Calculated properties

We ran RPBE//rev-vdW-DF2 on the elementary step BH₃* + Cl* → BH₂* + HCl* on Mo(321) (remark: the barrier may be too low, as DFT didn't follow the whole path) and found that its ΔE‡ from the separately adsorbed reactants is 2.71 eV.
We ran PBE0-D3(BJ) on the gas-phase reaction V(OMe)4 + NH3 → V(NH2)(OMe)3 + MeOH and found that its magnitude of the imaginary vibrational frequency at the first-order saddle point is 1027 cm⁻¹, its N-H distance of the breaking bond at the TS is 1.289 Å, its V-O distance of the breaking bond at the TS is 2.105 Å, its forming O-H bond length in the transition state is 1.183 Å and its forming V-N bond length in the transition state is 2.061 Å.